Compound	Symmetry	Method	Result	experiment
Ga2BaTe4	P4/nbm	r²SCAN+rVV10	formation energy -0.9 eV/atom	-
Al5InSc6	Immm	r2SCAN	shear modulus 41.5 GPa; Young's modulus 106 GPa; Poisson ratio 0.28; density 3.65 g/cm³; hydrostatic bulk modulus 80.0 GPa; universal anisotropy index 7.6	-
21H-carborundum	-	r2SCAN	electron mass (in the ab plane) 0.32 m_e	SiC (4H, P63mc): electron mass = 0.42 m_e (in the basal plane, 300 K, average perpendicular to c)
CdB2F8	C2/c	r2SCAN	electron density of states mass 0.84 m_e; effective density of conduction states at 300 K 1.9e+19 per cm³; distance to the next conduction band 0.87 eV; hole mass 20 m_e; hole density of states mass 23 m_e; effective density of valence states at 300 K 2.7e+21 per cm³	-
HfAgZn	P4/nmm	r2SCAN	unscreened plasma energy of free electrons 4.57 eV; least unscreened plasma energy over polarisations 4.47 eV; lowest plasmon 13.18 eV; plasmonic quality −ε1/ε2 at 633 nm 0.04; sunlight absorbed by an opaque piece 38 %; daylight through a 10 nm film 18 %	-
CaLa6Y	P4/mmm	r2SCAN	plasma frequency 1.78 eV; rms Fermi velocity 2.57 ×10⁵ m/s; resistivity times mean free path 44.6 ×10⁻¹⁶ Ω m²; lowest plasma frequency 1.59 eV; highest plasma frequency 1.87 eV; resistivity times mean free path along best axis 40.8 ×10⁻¹⁶ Ω m²	-
Yb2FeC4	Ibam	r2SCAN	mean Bader basin volume (Yb) 14.0 Å³; mean Bader basin volume (Fe) 11.8 Å³; mean Bader basin volume (C) 12.6 Å³	-
AlCuIBr3	P1	r²SCAN+rVV10	mean Bader charge (Cu) 0.50 e; mean Bader charge (Al) 2.31 e; mean Bader charge (I) -0.62 e; mean Bader charge (Br) -0.73 e	-
Au4Lu	I4/m	r2SCAN	states at Fermi level with spin-orbit coupling 0.27 per eV per atom	-
RuCuTlCl6	P2_1	r²SCAN+rVV10	nearest neighbours (Ru–Cl) 2.29 Å; nearest neighbours (Cu–Cl) 2.31 Å; nearest neighbours (Tl–Cl) 3.08 Å	-
ZrMnTe4	P2/m	r²SCAN+rVV10	computed band gap with spin-orbit coupling 0.00 eV	-
Ir4La2GeSb3	P-4m2	r2SCAN	resistivity times mean free path along worst axis 39.8 ×10⁻¹⁶ Ω m²	-
nickel(II) stannate	R3c	r²SCAN+U	gap slope with pressure 20.9 meV/GPa; computed gap slope with log volume -4.05 eV; computed least direct gap slope with log volume -4.28 eV; log moment slope with log volume 0.08; hydrostatic bulk modulus 194 GPa	-
AlB2-type calcium disilicide	P6/mmm	r2SCAN	states at the Fermi level per eV per atom of its element (Ca 3d) 0.38; states at the Fermi level per eV per atom of its element (Si 3p) 0.32	-
AgGa	R-3m	r2SCAN	colour CIELAB (L*) 91; colour CIELAB (a*) 1; colour CIELAB (b*) 1; colour CIELAB (C*) 1	-
AuGaGe	F-43m	HSE06	computed band gap 0.0 eV	-